Formula; Symmetry; System; Theory; Volume [Å³/atom]
ordered Na0.5Li0.5NbO3; R3; -2.4% uniaxial strain parallel to [0001]; r2SCAN; 11.2
ordered GaAs0.25Sb0.75; Amm2; -; PBE; 28.4
Ti4CoAl7; Imm2; -4.5% biaxial strain in the (001) plane; AM05; 14.0
VGaMg2P4; I-4; (100) in-plane biaxial strain of +1%; PET-OMAD-S (machine-learned potential); 22.0
Ge9C; R3m; -; PBEsol; 20.7
VMo3S8; Pmm2; (010) in-plane biaxial strain of +1%; PBE+D3(BJ); 17.3
ordered CdS0.5Se0.5; P3m1; -; TPSS; 27.9
ordered InSe0.125S0.125Te0.75; Cmm2; 2 GPa; PBE; 29.9